Simulation summary

BeAg2TiS4 (I-42m) by MGGAC -> calculated band gap 1.3 eV